Calculated properties

| formula | symmetry | system | functional | remark | substitution energy [eV] |
|---|---|---|---|---|---|
| Ga8TeSe4S3 | P3m1 | Cd replacing Ga (Cd_Ga) (site 1 of 8), 1 out of 24 | rVV10 | - | 0.57 |
| YPdAl5 | P4/mmm | In replacing Pd (In_Pd), 1 out of 4 | r²SCAN+SOC | - | 4.07 |
| NbW3S7Se | P3m1 | Br replacing Se (Br_Se), 1 out of 4 | rev-vdW-DF2 | - | -0.83 |
| CdZn3S3Te | Cm | Bi replacing S (Bi_S) (site 3 of 3), 1 out of 12 | AM05 | doubtful: it includes the strain energy of another functional's geometry | 2.42 |
| Ba2Pt4Ga3Sb | C222 | Ag replacing Pt (Ag_Pt) (site 1 of 3), 1 out of 12 | DFT-r2SCAN | - | 1.12 |
| CaNiN | P42/mmc | P replacing N (P_N), 1 out of 8 | DFT-HSE06 | - | 0.95 |
| V4AgTe8 | I-4m2 | I replacing Te (I_Te) (4-fold site), 1 out of 16 | DFT-HSE06 | doubtful: the cell isn't fully relaxed | -0.53 |
| NbB2 | P-3m1 | Si replacing Nb (Si_Nb), 1 out of 18 | SevenNet-l3i5 (machine-learned potential) | - | 3.80 |
| SnGe5 | P21/m | Ga replacing Sn (Ga_Sn), 1 out of 8 | optB88-vdW | doubtful: it includes the strain energy of another functional's geometry | -0.15 |
| Pd4Ga3Ge | R3 | Pb replacing Ga (Pb_Ga), 1 out of 12 | DFT-PBEsol | - | 1.74 |
| Ba2MgRuO6 | Fm-3m | Mo replacing Ru (Mo_Ru), 1 out of 4 | DFT-HSE06 | not the ground state | -5.88 |
| Ti3Pt | Pm-3n | Ir replacing Pt (Ir_Pt), 1 out of 8 | DFT-HSE06 | - | 0.34 |